Calculated properties

We ran r2SCAN on VTiSiC in P-3m1 and found that its mean atomic volume is 12 Å3/atom.
When Ru5Pt in Cmmm is calculated with r2SCAN, the D_calc is 14.05 g/cc, the energy relative to competing phases is 71 meV/atom, the cohesive energy Ec is 6.13 eV per atom and the density of states at the Fermi level is 0.92 per eV per atom.
When RhNbP in Pnma is calculated with r2SCAN, the D_calc is 8.85 g/cc, the energy relative to competing phases is -59 meV/atom, the cohesive energy Ec is 6.05 eV per atom and the density of states at the Fermi level is 0.59 per eV per atom.
When the (201) Ga2BiS4 surface in P4/nnc is calculated with r2SCAN, the E_surf is 0.3 J m-2.